Calculations on I_ad on free-standing ML h-BN with HSE06 (remark: not checked against measurements) yield a formation energy for q = 0 with μ_I = E(bulk I) of 1.04 eV.
With r²SCAN+rVV10//rev-vdW-DF2, we obtain for BH2 on O-precovered Mo(110) (8.0 O/nm²) (supercell area of 1.12 nm²) (remark: the same calculation in rev-vdW-DF2 missed its lab check on clean surfaces) a ΔEf [BH3(g)/H2(g) reference] of -1.93 eV and a change in adsorbate binding energy from the clean surface (positive = weakened, negative = strengthened) of 0.72 eV.
Calculations on SO2 adsorbate on a distorted, bare cubic TaN(100) slab (associative (non-dissociative) adsorption at 0.65 nm⁻²) with r²SCAN+rVV10 (remark: distant slab atoms move, so it may depend on the cell's size; the thin slab distorts; the surface is metastable, as it has a lower form) yield a distortion energy of the surface on adsorption of 0.95 eV, an E_def(adsorbate) of 1.42 eV, an interaction energy of the strained adsorbate and surface in the distortion/interaction analysis of -6.24 eV, an adsorption energy contribution from nonlocal vdW correlation of -0.31 eV, a ΔZPE_ads of 0.03 eV and a harmonic wavenumber of the highest-frequency adsorbate mode of 738 cm-1.
With r²SCAN+rVV10, we obtain for a lone iridium adatom at a B step on Ir(111) whose edge has silver in every second site (remark: the adatom is metastable, as it's lower once it enters or rearranges the surface; the added element's arrangement is assumed) an energy change for attachment to the step from the lower terrace, relative to the terrace site of -0.944 eV.